Calculated properties

1. BaCaHfSnO6 (I-4): r2SCAN+D3(BJ)-ATM highest zone-centre vibration of the computed cell 792.2 cm⁻¹
2. Li8 O1 S3 (Pm-3m, no. 221): DFT-PBE highest zone-centre vibration of the computed cell 562.9 cm⁻¹
3. ScGaO3 (R3c): DFT-PBEsol highest zone-centre vibration of the computed cell 642.6 cm⁻¹
4. Ca2 Ge1 N4 Ti1 (I-4, no. 82): SevenNet-l3i5 (machine-learned potential) highest zone-centre vibration of the computed cell 739.9 cm⁻¹
5. Hf2 O12 Pb4 Sn1 Zr1 (Amm2, no. 38): DFT-PBEsol highest zone-centre vibration of the computed cell 810.8 cm⁻¹
6. Pb2 S1 Te1 (P4/mmm, no. 123): DFT-PBEsol highest zone-centre vibration of the computed cell 109.3 cm⁻¹
7. Br2 Cs1 I4 Rb1 Sn1 (I-4m2, no. 119): DFT-PBEsol highest zone-centre vibration of the computed cell 197.9 cm⁻¹
8. rock-salt YN: DFT-PBEsol highest zone-centre vibration of the computed cell 442.7 cm⁻¹
9. As1 Ga1 In3 P1 Sb2 (Pmm2, no. 25): DFT (r2SCAN) highest zone-centre vibration of the computed cell 301.2 cm⁻¹, energy of mixing from In3GaPAs3 and In3GaPSb3 in the Pmm2 structure 27.80 meV/atom
10. Cl1 I3 K4 (Pm-3m, no. 221): PBE+SOC highest zone-centre vibration of the computed cell 122.3 cm⁻¹
11. Hf1 O6 Pb1 Sr1 Ti1 (Pmmm, no. 47): SevenNet-0+D3(BJ) (machine-learned potential) highest zone-centre vibration of the computed cell 807.3 cm⁻¹
12. Br2 Cl3 I1 Pb2 Rb2 (Pmm2, no. 25): MACE-MPA-0 (machine-learned potential) highest zone-centre vibration of the computed cell 230.9 cm⁻¹